an extra H atom in amorphous Ir45Ta55, mean over cells, without zero-point energy
functional: r2SCAN meta-GGA
remark: this method missed its lab check on diffusion barriers; a learned potential made the glass
solution energy at the most stable site (per atom, from H2 gas): -0.44 eV

indium zinc oxide (amorphous, 1 In per 3 Zn), O atom (of a hydroxyl; neighbours Zn at 1.97 Å (which has 4 O), Zn at 2.17 Å (5 O), Zn at 2.37 Å (5 O); H at 0.985 Å; 0.98 Å from the defect) at interstitial H (charge -1; as a hydroxyl; nearest metals Zn at 2.3 Å, Zn at 2.4 Å, Zn at 2.5 Å, Zn at 2.7 Å and Zn at 2.9 Å)
functional: r²SCAN ΔSCF
remark: a learned potential made the glass; it may ionize in a larger cell; metals trap two of the electrons, and in HSE06 such forms are almost never as stable as charge +1; includes a lasting rearrangement of the glass; without the cell's charged background, about 0.2 eV higher per unit of positive charge
core-level O 1s binding-energy shift (relative to its element's mean in the defect-free film): 0.16 eV

Ni substituting for W at the Σ7 (321)[-111] symmetric tilt grain boundary in bcc W, GB coverage: 1 Ni/(0.38 nm²), loading: tension along the GB normal, T: 0 K, lateral lattice: fixed, bicrystal: 60 sites, min. width: 5.5 Å, GB spacing: 13 Å
functional: DFT (PBEsol)
remark: not checked against measurements; too small to tell from the scatter between runs
change in the ideal tensile strength from the clean boundary's: -0.1 %

rutile-type TiO2 with 1 Ge substituted for Ti per 8 formula units, (001) epilayer, in-plane biaxial strain +2%, space group P-1, rutile prototype axes a ≤ b, monodomain, strain clamped, T = 0 K
functional: r²SCAN+rVV10 with PBEsol's Born charges and ε∞
remark: this method missed its lab check; functionals disagree on whether it's polar; undoped rutile TiO2 comes out much too soft
lowest principal static permittivity: 84.7
middle principal static permittivity: 183
highest principal static permittivity: 650

neutral Cl atom interacting with a neutral Cs atom in vacuum, lowest electronic state found, classical scattering, repulsive part of the potential, vs. center-of-mass energy
functional: scalar-relativistic r²SCAN
remark: not checked against measurements
momentum-transfer cross section (at 100 eV): 4.97 Å²
momentum-transfer cross section (at 300 eV): 2.91 Å²
momentum-transfer cross section (at 1000 eV): 1.41 Å²
momentum-transfer cross section (at 3000 eV): 0.679 Å²

substitutional Cl at the O site in amorphous InGaZnO4, O site with Zn–O = 1.96 Å and In–O = 2.03, 2.08 Å before defect formation
functional: HISS
remark: a learned potential made the glass; not checked against measurements; one site in one model; the ion has left its site, so it's more like an interstitial near a neutral vacancy
transition level below conduction band (+1/-1): 0.24 eV

H-terminated Si(100)-(2×1) (one H per dimer atom) after addition of 5.1 HCl per nm², recoil ejection of SiCl3 from the surface, entire SiCl3 fragment knocked perpendicularly away from the surface, initially held by 1 Si–Si bond with its Si atom 1.07 Å lower than the highest atom, lateral cell area 1.18 nm², 0 K
functional: r2SCAN meta-GGA
remark: Bader's method divides the host's own bonds unreliably
Bader charge of the kicked Si (before the kick): 1.86 e
mean Bader charge of the Si bonded to it (before the kick): 0.85 e

gas-phase reaction Cu(acac)(NH3) → Cu(acac) + NH3, acac: acetylacetonato
functional: PBE0-D3(BJ)
Cu-N distance to the leaving ligand in the reactant: 1.924 Å
total Wiberg-Mayer bond order to the leaving ligand: 0.35
relaxed force constant of the bond that breaks: 151 N/m
Bader charge on the leaving ligand in the reactant: 0.14 e
electronic dissociation energy to unrelaxed fragments: 154 kJ/mol

gas-phase oxidative addition Rh(C2H4)(acac) + CH3CH2I → Rh(C2H4)(C2H5)(acac)I, acac: acetylacetonate
functional: ωB97X-D3(BJ)
activation entropy at 298 K and 1 bar (from separated reactants, singlet path): -189.7 J/(mol K)
zero-point contribution to the activation enthalpy (from separated reactants, singlet path): 1.6 kJ/mol

hafnium(IV) silicate (HfSiO4) (space group I41/amd, tetragonal), H_i-Ti_Hf pair, charge +1, C1 symmetry, local vibrational mode: the highest of 4, mainly a stretch of O-H
functional: r2SCAN meta-GGA
isotope shift of the harmonic wavenumber (D in place of the defect's H): -917.4 cm-1
harmonic H/D wavenumber ratio (D in place of the defect's H): 1.374
isotope shift of the harmonic wavenumber (¹⁸O in place of ¹⁶O at an O 0.99 Å from the defect's H): -10.7 cm-1

zeta-diniobium pentoxide, As_Nb, each chemical potential set to the energy per atom of the pure element
functional: r²SCAN with HSE06 band edges
remark: not checked against measurements
formation energy with Fermi level in mid gap: 6.62 eV
most stable charge with Fermi level in mid gap: 0.00 e

Si3Ge (P-4m2) containing 1.5×10²¹ C atoms/cm³ in place of 12.5% of the Ge atoms, ordered alloy, neutral dopants in a periodic supercell, undoped r2SCAN lattice parameters, without SOC
functional: r2SCAN meta-GGA
remark: not checked against measurements
dopant scattering potential for electrons (rms matrix element times cell volume, between states 1.14 Å⁻¹ apart and 0.20 eV from the band edge): 5 eV Å³

amorphous Al2O3 surface bearing 7.2 OH groups per nm², reaction O-H* + MoO2Cl2 → O-MoO2Cl* + HCl at a full inhibitor layer of isopropanol (bound by iPrOH + OH* → C3H7O* + H2O; 3.6 per nm²), A = 1.11 nm² per cell
functional: ωB97M-V//r²SCAN+rVV10
remark: not checked against measurements; one patch of a glass that a learned potential made; the slab has a lower form
transition-state energy (relative to the separated reactants): 0.03 eV
activation barrier (from the adsorbed state): 0.69 eV
reaction energy (from the separated reactants to the adsorbed products): -0.18 eV
reaction energy (from the separated reactants to the separated products): 0.00 eV

Ni at the Σ7 (21-30)[0001] symmetric tilt grain boundary in hcp Ru, substituting for Ru, 1.64 solute atoms per nm²
functional: r2SCAN meta-GGA
shortest Ni-Ru distance: 2.35 Å
Bader charge of the Ni solute: -0.02 e
expansion normal to the boundary, relative to the clean one: -0.09 Å

amorphous TiO2 surface bearing 4.1 OH groups per nm², reaction O-H* + HfCl4 → O-HfCl3* + HCl at a full inhibitor layer of butylphosphonic acid (bound by BuPO3H2 + OH* → PC4H10O3* + H2O; 3.4 per nm²), A = 1.46 nm² per cell
functional: r²SCAN+rVV10
remark: not checked against measurements; a surface atom is drawn up, over an unknown barrier; one patch of a glass that a learned potential made; other bonds change too
reaction energy (from the separated reactants to the separated products): 0.98 eV

rutile GeO2 (space group P42/mnm), Cl on O's site, charge +1
functional: r2SCAN meta-GGA
displacement of Cl from the lattice site: 0.09 Å

copper dialuminide (CuAl2) (space group I4/mcm, tetragonal), pair of fluorine and oxygen interstitials, θ phase, 96-site supercell, F–O distance 4.47 Å, no common host neighbours, F coordinated by 2 Al and O by 4 Al
functional: PBEsol on rescaled r²SCAN geometries
remark: not checked against measurements
binding energy (positive if they attract): 0.032 eV

amorphous In-Ga-Zn oxide (In:Ga:Zn = 2:1:1), O atom (neighbours In at 2.09 Å (which has 6 O), In at 2.12 Å (4 O), In at 2.16 Å (5 O); 3.0 Å from the defect) at an O vacancy (charge +1; the missing O was bonded to 2 In and 1 Ga; nearest metals Ga at 1.8 Å, In at 2.1 Å, In at 2.4 Å, In at 2.8 Å and Ga at 3.4 Å)
functional: r2SCAN meta-GGA
remark: a learned potential made the glass; this form is never the stable one in HSE06
net s spin on the atom (in its PAW sphere): 0.005 electrons
net p spin on the atom (in its PAW sphere): 0.059 electrons

AlMe2Cl adsorbed on hydroxylated monoclinic HfO2(001), with 7.6 bridging OH per nm², molecular adsorption, coverage 0.95 nm⁻²
functional: RPA+rSE@PBEsol//r²SCAN+rVV10
remark: not checked against measurements; counts from the monomer, though the vapour can be largely dimers
adsorption energy (negative if bound): -2.20 eV

gas-phase dissociative electron attachment e⁻ + Rh(NH2)(chd) → Rh(NH2)⁻ + chd, chd: 1,3-cyclohexadiene
functional: PBE0-D3(BJ)//ωB97X-D3(BJ)
remark: not checked against measurements
thermochemical threshold energy at 0 K: 2.22 eV

the aqueous cleavage of the Si-Si bond of Si(OH)-Si at a corner of a ten-atom cage cut from silicon and capped with H, as on a (111) face (a cluster model of silicon) by water, 3 further explicit waters, in pure water, associative path
functional: PBE0-D3(BJ)/SMD//B3LYP-D4
remark: this method missed its lab check; the vibrations don't confirm a saddle
Gibbs energy of the first transition state relative to the separated reactants (Si-O forms and H transfer, 25 °C): 92.3 kJ/mol

missing O atom near the interface of a HfSiO4 film on Si(001), interface 2 between the lower (001) face of Si and amorphous HfSiO4, 5.7 Å into the HfSiO4, 2 Si nearest neighbours
functional: TASK
remark: one site in one model; shallow levels aren't counted
stable charge across the gap of Si: 0.00 e

adsorbate-free β-Si3N4(0001), surface Si atom (bonded to 3 N, and to N of the adsorbate; 0.1 Å below the adsorbate-free surface's top heavy atom) beside the adsorbed product of the step SiMe3(NMe2) → SiMe3* + NMe2*, 0.67 nm⁻² coverage
functional: r²SCAN ΔSCF on r²SCAN+rVV10 geometries
remark: its lab check passed, but had no case like this; the surface is metastable, as it has a lower form; the product may have lower forms
core-level Si 2p3/2 binding energy (from the vacuum level of the adsorbate-free surface, calibrated to one measured line): 107.20 eV
core-level Si 2p3/2 binding-energy shift (relative to the substrate's own line): 0.39 eV
initial-state part of the Si 2p3/2 shift (relative to the substrate's own line): 0.33 eV
final-state (screening) part of the Si 2p3/2 shift (relative to the substrate's own line): 0.06 eV

vacuum-separated Hf0.5Zr0.5O2 (100) slab containing 8 cation planes and constructed from the non-centrosymmetric orthorhombic structure (space group Pca2_1), pristine surfaces, after in-plane lattice relaxation, polar axis [001], Hf and Zr occupying alternate planes, areas and face polarity assigned from the unrelaxed cut
functional: one-shot HSE06 on r²SCAN+rVV10 orbitals and geometries
remark: not checked against measurements
energy of the crystal that it was cut from relative to the bulk monoclinic (P21/c) phase: 66.1 meV per cation